Calculated properties

Compound & Symmetry & System & Functional & Remark & IP [eV] \\
\hline
BiSbSeTe$_2$ & Cm, monoclinic & ultrathin sheet, 2-layer-thick film & r²SCAN+D3(BJ) & doubtful & 5.69 \\
LaRbS₂ & R-3m, rhombohedral & (11-20) surface plane, 8.5 Å thick & SCAN+rVV10 & - & 4.57 \\
CdPo & F-43m & (110) surface, 9.5 Å film & PBEsol & - & 4.86 \\
SrZrPdTe$_3$(0 1 0) & P2$_1$/m, monoclinic & 4.1 Å slab & HSE06 & - & 5.23 \\